fluorite PtAl2(110) with a flat, clean surface, 148 Å² surface supercell / r2SCAN meta-GGA / relaxation of the top interlayer spacing (negative if it contracts) -4.6 %